Calculated properties

Calculations on a surface Hf atom (bonded to 6 O, and to C of the adsorbate; 1.3 Å below the adsorbate-free surface's top heavy atom; one of 3 alike) beside intact adsorbed MgCp2 on bare m-HfO2(-111) surface (0.76 nm⁻² coverage) with r2SCAN on r2SCAN+rVV10 geometries (remark: partly dissociated, with a bond stretched by over 18%) yield an initial-state Bader charge of Hf (no core hole) of 2.61 e, a Bader atomic charge q(Hf) in the core-hole final state, hole charge counted of 2.70 e and a difference between the highest and lowest initial-state Hf 4f7/2 shifts of like atoms of 0.35 eV.